clean Pd(111) surface, surface Pd atom (bonded to 9 Pd, and to C of the adsorbate; 0.2 Å above the adsorbate-free surface's top heavy atom; one of 2 alike) beside reacted GaMe3 (split into CH3Ga (on Pd) and 2 × CH3 (on Pd)), surface coverage 0.95 nm⁻² by r2SCAN on r2SCAN+rVV10 geometries (remark: other products may be lower) -> Bader effective charge of palladium in the ground state 0.08 e, Bader charge on core-ionised Pd, counting the hole's positive charge 0.21 e